Q: What does r²SCAN+rVV10 give for a surface Ru atom (bonded to 6 Al and 4 Ru, and to N of the adsorbate; 0.2 Å above the adsorbate-free surface's top heavy atom) beside intact adsorbed tBuNH2 on bare RuAl(110) (coverage 1.00 per nm²)?
A: The d_min(Ru–Al) is 2.58 Å, the longest Ru–Al bond is 2.68 Å, the shortest Ru–Ru bond length is 2.97 Å, the length of the longest ruthenium–ruthenium bond is 3.08 Å and the Ru–N(ads) bond length is 2.26 Å.